Computed values

## standard-density a-SiO2 network prepared by the bond-switch technique, one Ne atom, at one cell's bottleneck, centred 2.52 Å from the nearest atom of the undisturbed glass, closest contact Ne to O 2.59 Å
transition-state theory on r2SCAN+rVV10 results
remark: this method missed its lab check on average over such films; the glass is a bond-switching model; uncertain by an order of magnitude or more; this model of silica is too open, and so too permeable
common logarithm of that cell's permeation coefficient in mol/(m s Pa) for a dilute gas at 25 °C: -13.3
common logarithm of that cell's permeation coefficient in mol/(m s Pa) for a dilute gas at 200 °C: -13.2
common logarithm of that cell's permeation coefficient in mol/(m s Pa) for a dilute gas at 400 °C: -13.2
common logarithm of that cell's permeation coefficient in mol/(m s Pa) for a dilute gas at 900 °C: -13.1

## vitreous Ta2O5, one N2 molecule, at one cell's bottleneck, in a ring of 5 Ta and 5 O atoms, centred 1.86 Å from the nearest atom of the undisturbed glass, closest contact N to O 2.59 Å
transition-state theory on r2SCAN+rVV10 results
remark: not checked against measurements; a learned potential made the glass; uncertain by an order of magnitude or more; a real film may be far more permeable
common logarithm of that cell's permeation coefficient in mol/(m s Pa) for a dilute gas at 25 °C: -37.8
common logarithm of that cell's permeation coefficient in mol/(m s Pa) for a dilute gas at 200 °C: -29.4
common logarithm of that cell's permeation coefficient in mol/(m s Pa) for a dilute gas at 400 °C: -25.1

## OSG network (SiCOH) of composition Si22C22O33H66 with as many CH3 groups as silicon atoms, one Xe atom, at one cell's bottleneck, centred 1.92 Å from the nearest atom of the undisturbed glass, closest contact Xe to H 2.77 Å
transition-state theory on r2SCAN+rVV10 results
remark: not checked against measurements; the glass is a bond-switching model; uncertain by an order of magnitude or more; a real film may be far more permeable
common logarithm of that cell's permeation coefficient in mol/(m s Pa) for a dilute gas at 25 °C: -30.7
common logarithm of that cell's permeation coefficient in mol/(m s Pa) for a dilute gas at 200 °C: -24.6
common logarithm of that cell's permeation coefficient in mol/(m s Pa) for a dilute gas at 400 °C: -21.4

## OSG (SiCOH) with two methyl groups per three Si atoms (modeled as Si27C18O45H54), one Ar atom
transition-state theory on r2SCAN+rVV10 results
remark: not checked against measurements; the glass is a bond-switching model; uncertain by an order of magnitude or more; a real film may be far more permeable; in some cells what the saddle joins is unconfirmed, or the top is approximate, as no saddle converged
decadic logarithm of the gas permeability coefficient in mol/(m s Pa), low-concentration limit, 25 °C, median of 5 model cells: -16.5
decadic logarithm of the gas permeability coefficient in mol/(m s Pa), low-concentration limit, 200 °C, median of 5 model cells: -15.4
decadic logarithm of the gas permeability coefficient in mol/(m s Pa), low-concentration limit, 400 °C, median of 5 model cells: -14.8

## Si30C10O55H30 supercell representing OSG (SiCOH) with 1 terminal methyl per 3 Si, one Xe atom
transition-state theory on rev-vdW-DF2 on r2SCAN+rVV10 geometries results
remark: not checked against measurements; the glass is a bond-switching model; uncertain by an order of magnitude or more; a real film may be far more permeable; in some cells the top is approximate, as no saddle converged
decadic logarithm of the gas permeability coefficient in mol/(m s Pa), low-concentration limit, 25 °C, median of 5 model cells: -29.6
decadic logarithm of the gas permeability coefficient in mol/(m s Pa), low-concentration limit, 200 °C, median of 5 model cells: -23.9
decadic logarithm of the gas permeability coefficient in mol/(m s Pa), low-concentration limit, 400 °C, median of 5 model cells: -21.1

## amorphous hydrogenated silicon carbide (a-SiC:H) containing 42 at.% hydrogen (Si40C44H60 model), one H2O molecule, at one cell's bottleneck, centred 1.56 Å from the nearest atom of the undisturbed glass, closest contact H to H 1.37 Å
transition-state theory on r2SCAN+rVV10 results
remark: not checked against measurements; the glass is a bond-switching model; may hold only below about 10^5 Pa; uncertain by an order of magnitude or more; a real film may be far more permeable
common logarithm of that cell's permeation coefficient in mol/(m s Pa) for a dilute gas at 25 °C: -37.4

## amorphous SiOC (9 at.% C, no H, modeled as Si42C10O64), one H2O molecule
transition-state theory on r2SCAN on r2SCAN+rVV10 geometries results
remark: not checked against measurements; the glass is a bond-switching model; may hold only below about 10^1 Pa; for the intact gas, which may also react with the glass; uncertain by an order of magnitude or more; a real film may be far more permeable; in some cells the gas only turns or shifts at the saddle, or the top is approximate, as no saddle converged
decadic logarithm of the gas permeability coefficient in mol/(m s Pa), low-concentration limit, 25 °C, median of 5 model cells: -19.7

## amorphous BN with sp² bonding, one H2 molecule
transition-state theory on rev-vdW-DF2 on r2SCAN+rVV10 geometries results
remark: not checked against measurements; the glass is a bond-switching model; for the intact gas, which may also react with the glass; uncertain by an order of magnitude or more; a real film may be far more permeable; in some cells the gas reacts beyond the saddle
decadic logarithm of the gas permeability coefficient in mol/(m s Pa), low-concentration limit, 25 °C, median of 5 model cells: -35.4
decadic logarithm of the gas permeability coefficient in mol/(m s Pa), low-concentration limit, 200 °C, median of 5 model cells: -27.2
decadic logarithm of the gas permeability coefficient in mol/(m s Pa), low-concentration limit, 400 °C, median of 5 model cells: -23.1

## hydrogenated amorphous silicon carbonitride (SiCN:H) with 21% H (modelled as Si46N32C26H28), one Xe atom, at one cell's bottleneck, in a ring of 11 Si, 5 C and 6 N atoms, centred 1.83 Å from the nearest atom of the undisturbed glass, closest contact Xe to H 2.49 Å
transition-state theory on r2SCAN+rVV10 results
remark: not checked against measurements; the glass is a bond-switching model; uncertain by an order of magnitude or more; a real film may be far more permeable
common logarithm of that cell's permeation coefficient in mol/(m s Pa) for a dilute gas at 25 °C: -42.1
common logarithm of that cell's permeation coefficient in mol/(m s Pa) for a dilute gas at 200 °C: -31.8
common logarithm of that cell's permeation coefficient in mol/(m s Pa) for a dilute gas at 400 °C: -26.6

## borophosphosilicate glass (Si28B6P4O75, B:P:Si = 3:2:14), one H2 molecule, at one cell's bottleneck, in a ring of 4 Si, 1 B, 2 P and 7 O atoms, centred 1.96 Å from the nearest atom of the undisturbed glass, closest contact H to O 2.35 Å
transition-state theory on r2SCAN+rVV10 results
remark: not checked against measurements; the glass is a bond-switching model; uncertain by an order of magnitude or more; a real film may be far more permeable
common logarithm of that cell's permeation coefficient in mol/(m s Pa) for a dilute gas at 25 °C: -23.1
common logarithm of that cell's permeation coefficient in mol/(m s Pa) for a dilute gas at 200 °C: -19.4
common logarithm of that cell's permeation coefficient in mol/(m s Pa) for a dilute gas at 400 °C: -17.6
common logarithm of that cell's permeation coefficient in mol/(m s Pa) for a dilute gas at 900 °C: -15.6

## amorphous Si36O75H6 cell representing SiO2 with one OH per six silicon atoms, one CO2 molecule, at one cell's bottleneck, in a ring of 9 Si and 9 O atoms, centred 1.22 Å from the nearest atom of the undisturbed glass, closest contact C to O 2.44 Å
transition-state theory on r2SCAN+rVV10 results
remark: not checked against measurements; the glass is a bond-switching model; a lower path may be missing; uncertain by an order of magnitude or more; a real film may be far more permeable
common logarithm of that cell's permeation coefficient in mol/(m s Pa) for a dilute gas at 200 °C: -28.8
common logarithm of that cell's permeation coefficient in mol/(m s Pa) for a dilute gas at 400 °C: -24.9

## H-containing amorphous SiOCN (11 at.% H, simulated as Si40O40N18C10H14), one Kr atom, at one cell's bottleneck, in a ring of 7 Si, 2 N and 5 O atoms, centred 1.83 Å from the nearest atom of the undisturbed glass, closest contact Kr to O 2.57 Å
transition-state theory on r2SCAN+rVV10 results
remark: not checked against measurements; the glass is a bond-switching model; may hold only below about 10^4 Pa; uncertain by an order of magnitude or more; a real film may be far more permeable
common logarithm of that cell's permeation coefficient in mol/(m s Pa) for a dilute gas at 25 °C: -73.1

## amorphous hydrogenated silicon carbonitride (a-SiCN:H) containing 39 at.% hydrogen (Si36N22C28H54 model), one He atom, at one cell's bottleneck, centred 1.96 Å from the nearest atom of the undisturbed glass, closest contact He to H 2.09 Å
transition-state theory on r2SCAN+rVV10 results
remark: not checked against measurements; the glass is a bond-switching model; uncertain by an order of magnitude or more; a real film may be far more permeable
common logarithm of that cell's permeation coefficient in mol/(m s Pa) for a dilute gas at 25 °C: -14.8
common logarithm of that cell's permeation coefficient in mol/(m s Pa) for a dilute gas at 200 °C: -14.1
common logarithm of that cell's permeation coefficient in mol/(m s Pa) for a dilute gas at 400 °C: -13.7

## a-C:H with 36 at.% H (modeled as C96H54), one NH3 molecule, at one cell's bottleneck, in a ring of 26 C atoms, centred 1.48 Å from the nearest atom of the undisturbed glass, closest contact N to H 1.78 Å
transition-state theory on r2SCAN+rVV10 results
remark: not checked against measurements; the glass is a bond-switching model; for the intact gas, which may also react with the glass; uncertain by an order of magnitude or more; a real film may be far more permeable
common logarithm of that cell's permeation coefficient in mol/(m s Pa) for a dilute gas at 200 °C: -42.7
common logarithm of that cell's permeation coefficient in mol/(m s Pa) for a dilute gas at 400 °C: -34.8

## fluorosilicate glass (SiOF) with 7% F (modelled as Si36F8O68), one HCl molecule
transition-state theory on rev-vdW-DF2 on r2SCAN+rVV10 geometries results
remark: not checked against measurements; the glass is a bond-switching model; uncertain by an order of magnitude or more; a real film may be far more permeable
decadic logarithm of the gas permeability coefficient in mol/(m s Pa), low-concentration limit, 200 °C, median of 5 model cells: -23.0
decadic logarithm of the gas permeability coefficient in mol/(m s Pa), low-concentration limit, 400 °C, median of 5 model cells: -20.6
decadic logarithm of the gas permeability coefficient in mol/(m s Pa), low-concentration limit, 900 °C, median of 5 model cells: -18.0

## carbon-bridged OSG (SiCOH) with bridging CH2:O = 1:3 (model Si32C16O48H32), one Ar atom
transition-state theory on r2SCAN on r2SCAN+rVV10 geometries results
remark: not checked against measurements; the glass is a bond-switching model; uncertain by an order of magnitude or more; a real film may be far more permeable
decadic logarithm of the gas permeability coefficient in mol/(m s Pa), low-concentration limit, 200 °C, median of 5 model cells: -22.9
decadic logarithm of the gas permeability coefficient in mol/(m s Pa), low-concentration limit, 400 °C, median of 5 model cells: -20.1

## a-SiOₓ (x = 1.75, Si40O70 model), one Ar atom
transition-state theory on PBE0-D3(BJ) on r2SCAN+rVV10 geometries results
remark: not checked against measurements; the glass is a bond-switching model; may hold only below about 10^5 Pa; uncertain by an order of magnitude or more; a real film may be far more permeable
decadic logarithm of the gas permeability coefficient in mol/(m s Pa), low-concentration limit, 25 °C, median of 5 model cells: -36.0

## amorphous Si4O5N2, one triplet O2 molecule, at one cell's bottleneck, in a ring of 7 Si, 2 N and 5 O atoms, centred 2.02 Å from the nearest atom of the undisturbed glass, closest contact O to N 2.32 Å
transition-state theory on r2SCAN+rVV10 results
remark: not checked against measurements; a learned potential made the glass; the search can miss sites where the gas takes an electron or reacts; uncertain by an order of magnitude or more; a real film may be far more permeable
common logarithm of that cell's permeation coefficient in mol/(m s Pa) for a dilute gas at 25 °C: -51.0
common logarithm of that cell's permeation coefficient in mol/(m s Pa) for a dilute gas at 200 °C: -37.9
common logarithm of that cell's permeation coefficient in mol/(m s Pa) for a dilute gas at 400 °C: -31.3
common logarithm of that cell's permeation coefficient in mol/(m s Pa) for a dilute gas at 900 °C: -24.4

## hydrogenated amorphous silicon, with 10% H (modelled as H12Si108), one N2 molecule
transition-state theory on rev-vdW-DF2 on r2SCAN+rVV10 geometries results
remark: not checked against measurements; a learned potential made the glass; for the intact gas, which may also react with the glass; may be too low, as a cell with no path isn't counted; uncertain by an order of magnitude or more; a real film may be far more permeable; in some cells the gas is partly an ion, which semilocal DFT favours
decadic logarithm of the gas permeability coefficient in mol/(m s Pa), low-concentration limit, 25 °C, median of 3 model cells: -56.5
decadic logarithm of the gas permeability coefficient in mol/(m s Pa), low-concentration limit, 200 °C, median of 3 model cells: -41.3
decadic logarithm of the gas permeability coefficient in mol/(m s Pa), low-concentration limit, 400 °C, median of 3 model cells: -33.6

## a-SiN:H with 20 at.% H (Si44N62H26 model), one Ar atom, at one cell's bottleneck, in a ring of 9 Si and 9 N atoms, centred 1.69 Å from the nearest atom of the undisturbed glass, closest contact Ar to H 2.23 Å
transition-state theory on r2SCAN+rVV10 results
remark: not checked against measurements; the glass is a bond-switching model; uncertain by an order of magnitude or more; a real film may be far more permeable
common logarithm of that cell's permeation coefficient in mol/(m s Pa) for a dilute gas at 25 °C: -41.4
common logarithm of that cell's permeation coefficient in mol/(m s Pa) for a dilute gas at 200 °C: -31.3
common logarithm of that cell's permeation coefficient in mol/(m s Pa) for a dilute gas at 400 °C: -26.2

## amorphous SiBCN with 8% H (modelled as Si28B24N54C8H10), one CO molecule, at one cell's bottleneck, in a ring of 7 Si, 2 B and 9 N atoms, centred 1.65 Å from the nearest atom of the undisturbed glass, closest contact C to H 1.93 Å
transition-state theory on r2SCAN+rVV10 results
remark: not checked against measurements; the glass is a bond-switching model; for the intact gas, which may also react with the glass; uncertain by an order of magnitude or more; a real film may be far more permeable
common logarithm of that cell's permeation coefficient in mol/(m s Pa) for a dilute gas at 200 °C: -21.6
common logarithm of that cell's permeation coefficient in mol/(m s Pa) for a dilute gas at 400 °C: -19.7